Simulation summary

## SrPtCuAs2 in P4/nmm
PET-MAD-S 1.6 (machine-learned potential) results
formation energy: -0.75 eV per atom

## Ag2HgSiSe2Te2 in C2, No. 5
HSE06 results
V/N: 28.9 Å³ per atom

## Cd3ZnSe3Te in Pmm2, No. 25, neutral vacancy on the zinc sublattice, 32-atom cell, from the pure elements
PBEsol results
formation energy: 2.59 eV

## In4GaP4As in I-4m2, No. 119, (100) face, 8.2 Å film
HISS+SOC results
remark: doubtful: it includes the strain energy of another functional's geometry
surface formation energy: 0.74 J/m2